We ran DD-PBE0 on HSE06 geometries on B on Al's site next to Ca on Al's site in wurtzite AlN (P63mc) (charge 0, spin 1/2, about Cs symmetry) and found that its total spin population on the Al atoms is 0.01 electrons, its total spin population on the B atoms is 0.00 electrons, its total spin population on the Ca atoms is 0.00 electrons and its total spin population on the N atoms is 0.99 electrons.
When a substitutional La impurity at the Al site next to a native O interstitial in alpha-aluminum(III) oxide (charge +1, spin 1/2, about C1 symmetry) is calculated with r²SCAN on HSE06 geometries, the total spin population on the Al atoms is 0.00 electrons, the total spin population on the La atoms is 0.00 electrons and the total spin population on the O atoms is 1.00 electrons.
When a substitutional Al impurity at the Si site next to a substitutional P impurity at the Si site in tetragonal ZrSiO4 (zirconium(IV) silicate) (I41/amd, tetragonal) (charge +1, spin 1/2, about Cs symmetry) is calculated with r²SCAN on HSE06 geometries, the total spin population on the Al atoms is -0.01 electrons, the total spin population on the O atoms is 1.04 electrons, the total spin population on the P atoms is 0.00 electrons, the total spin population on the Si atoms is 0.00 electrons and the total spin population on the Zr atoms is -0.03 electrons.
When a substitutional Al impurity at the Si site next to a substitutional Zr impurity at the Si site in α-quartz silicon(IV) oxide (charge 0, spin 1/2, about C1 symmetry) is calculated with PBEsol on HSE06 geometries (remark: HSE06, which gave the structure, may spread the hole too far), the total spin population on the Al atoms is -0.01 electrons, the total spin population on the O atoms is 1.01 electrons, the total spin population on the Si atoms is 0.00 electrons and the total spin population on the Zr atoms is 0.00 electrons.
When a substitutional Al impurity at the Hf site next to an interstitial Cu atom in monoclinic hafnium(IV) oxide (P21/c, monoclinic) (charge +3, spin 1/2, about C1 symmetry) is calculated with PBEsol on HSE06 geometries, the total spin population on the Al atoms is 0.00 electrons, the total spin population on the Cu atoms is 0.00 electrons, the total spin population on the Hf atoms is -0.02 electrons and the total spin population on the O atoms is 1.02 electrons.
When a substitutional Al impurity at the Hf site next to a substitutional La impurity at the Hf site in HfZrO4 (hafnium zirconate) (Pc, monoclinic) (polar orthorhombic phase, Hf and Zr in alternate (001) planes, charge -1, spin 1/2, about C1 symmetry) is calculated with DD-PBE0 on HSE06 geometries (remark: this charge is never the stable one), the total spin population on the Al atoms is -0.01 electrons, the total spin population on the Hf atoms is 0.00 electrons, the total spin population on the La atoms is 0.01 electrons, the total spin population on the O atoms is 1.01 electrons and the total spin population on the Zr atoms is -0.01 electrons.
We ran r²SCAN on HSE06 geometries on a substitutional Al impurity at the Si site next to a substitutional Sc impurity at the Si site in 4H-carborundum (4H polytype, charge -1, spin 1/2, on the hexagonal site of Si and the quasi-cubic site of Si, about Cs symmetry) and found that its total spin population on the Al atoms is 0.01 electrons, its total spin population on the C atoms is 0.86 electrons, its total spin population on the Sc atoms is 0.11 electrons and its total spin population on the Si atoms is 0.02 electrons.
When Al on Ti's site next to Ga on Ti's site in rutile TiO2 (P42/mnm) (charge -1, spin 1/2, about C1 symmetry) is calculated with PBEsol on HSE06 geometries (remark: this charge is never the stable one), the total spin population on the Al atoms is 0.00 electrons, the total spin population on the Ga atoms is -0.01 electrons, the total spin population on the O atoms is 1.09 electrons and the total spin population on the Ti atoms is -0.08 electrons.
We ran DD-PBE0 on HSE06 geometries on Al on Ge's site next to F on O's site in alpha-quartz GeO2 (P3121) (charge -1, spin 1/2, about C1 symmetry) (remark: this charge is never the stable one) and found that its total spin population on the Al atoms is 0.00 electrons, its total spin population on the F atoms is 0.12 electrons, its total spin population on the Ge atoms is 0.52 electrons and its total spin population on the O atoms is 0.36 electrons.
When a substitutional Al impurity at the Y site next to a substitutional Al impurity at the Y site in bixbyite yttrium sesquioxide (charge +1, spin 1/2, on the Y site with 6 O at a mean 2.28 Å and the Y site with 6 O at a mean 2.28 Å, about C1 symmetry) is calculated with r²SCAN on HSE06 geometries (remark: a lower, rearranged state exists), the total spin population on the Al atoms is -0.01 electrons, the total spin population on the O atoms is 1.03 electrons and the total spin population on the Y atoms is -0.01 electrons.